Computed values

1. ErMoC2 [No. 62]: r²SCAN (remark: 4f levels left out) calculated energy gap 0.0 eV